Calculated properties

compound & space group & case & theory & remark & result \\
\hline
beta-ZnC$_2$O$_4$ & - & Ga replacing Zn ($\mathrm{Ga_{Zn}}$), substitution level 1/6 & DFT (LDA) & doubtful: it includes the strain energy of another functional's geometry & energy of substitution 0.78 eV \\
SrCa2PdAl3Ge2 & Amm2 & - & DFT-PBEsol & - & volume per atom 20.8 Å³/atom \\
Sc$_4$SbTe$_4$ & #12 & neutral Te-site vacancy ($\mathrm{V_{Te}}$) (4-fold site), 27 atoms/cell & DFT-r2SCAN & - & mean outward NN displacement Δr around the defect 0.177 Å; max. displacement of host atoms 0.204 Å \\
(100)-oriented Cs$_2$CuAuCl$_6$ surface & #139 & 7.1-Å-thick slab & DFT-HSE06 & - & surface energy per unit area 0.09 J m-2 \\
zinc-blende InSb & F-43m & Ge substituting for In, 1 in 16 & DFT-r2SCAN & - & cell length a 6.552 Å; average bond length at the dopant site (4 nearest neighbors) 2.718 Å; change in average atomic volume -0.252 % \\
BaGeP2 & I-42d & (110) surface, 15.2 Å film & r²SCAN+SOC & - & ionisation energy 3.96 eV \\
Sr$_2$Zn$_3$SnGe$_4$ & #115 & neutral Ge antisite on the Zn site ($\mathrm{Ge_{Zn}}$) (5-fold site), 30-atom cell, μ$_i$ = μ$_i$(pure element) & DFT-HSE06 & doubtful: it includes the strain energy of another functional's geometry & E$_{form}$ 1.06 eV \\
PdGeS & #29 & Tl replacing Ge ($\mathrm{Tl_{Ge}}$), substitution level 1/8 & optB86b-vdW & doubtful: it includes the strain energy of another functional's geometry & energy of substitution 1.49 eV \\
Nb$_2$CSe$_2$ & #164 & 2D sheet, 1-layer-thick film & HSE06+D3(BJ) & - & calculated energy band gap 0.00 eV \\
YTaGe & #129 & Ga replacing Ge ($\mathrm{Ga_{Ge}}$), substitution level 1/8 & DFT-r2SCAN & - & energy of substitution 0.73 eV \\
HgSnAs2 & I-42d & Ge substituting for Sn, 1 in 8 & MACE-MPA-0 (machine-learned potential) & - & energy of substitution 0.19 eV \\
Nb$_4$GaC$_3$ & #194 & Hf replacing Nb ($\mathrm{Hf_{Nb}}$) (3-fold site), 12.5% Hf substitution & DFT-PBEsol & - & DOS near E$_F$ (about ±0.4 eV) 0.259 states/eV per atom \\
RbScGeBr$_6$ & #149 & - & DFT-HSE06 & - & calculated minimum direct band gap 3.879 eV \\
Ba$_3$GeO$_5$ & #215 & Ca replacing Ba ($\mathrm{Ca_{Ba}}$), substitution level 1/12 & DFT-r2SCAN & - & cell length a 5.508 Å; average bond length at the dopant site (6 nearest neighbors) 2.455 Å; change in average atomic volume -3.314 % \\
YInSe$_3$ & #161 & - & DFT-PBEsol & - & softest optical mode frequency at q = 0 (negative if unstable) 52.42 cm^-1 \\
AgInS2 & Pmn21 & (100) surface, 4.1 Å film & DFT-r2SCAN & - & CBM depth below vacuum 3.78 eV \\